Formula & Space group & Case & Theory & Remark & Energy of substitution [eV] \\
\hline
ordered Si₃.₅Ge₂.₅C & C2 & Ga_{Si} center (site 4 of 4), 1 in 21 & MACE-MPA-0 (machine-learned potential) & - & 0.0 \\
ordered W₁.₅Mo₁.₅Al & Pmm2 & Hf_{W} center (site 1 of 2), 1 in 12 & HSE06 & - & 0.0 \\
Ni₅Al₃ intermetallic & Cmmm & Mn_{Ni} center (next to 4 Al and 8 Ni), 1 in 20 & r²SCAN+rVV10 & - & 0.2 \\
BaTaRuAs₂ (barium tantalum ruthenium arsenide) & I-4m2 & Ga_{As} center, 1 in 10 & r²SCAN+SOC & doubtful: it includes the strain energy of another functional's geometry & 1.4 \\
Zr₅N₂ (zirconium nitride) & P-1 & Hf_{Zr} center (site 2 of 3), 1 in 20 & r²SCAN & - & 0.0 \\
Li₂CaMgCl₆ (lithium calcium magnesium chloride) & R3 & Ag_{Mg} center, 1 in 4 & r²SCAN+D3(BJ)-ATM & - & 5.4 \\
PdNiGe (palladium nickel germanide) & P31m & Sn_{Ge} center (next to 6 Ni and 3 Pd), 1 in 9 & PET-OMAD-S (machine-learned potential) & - & 0.9 \\
Sr₂PAt & R-3m & S_{P} center, 1 in 7 & mBEEF & doubtful: it includes the strain energy of another functional's geometry & -0.8 \\